When Cr23C6-type Fe$_{23}$B$_{6}$ (space group Fm-3m, #225) is calculated with r2SCAN, the mass per unit volume is 7.44 g/cc, the energy above the convex hull of competing phases is 33 meV/atom, the cohesive energy is 5.10 eV atom⁻¹ and the DOS at the Fermi level is 0.51 per eV per atom. Measurements on it find a density of 7.38 g/cm³ (theoretical density).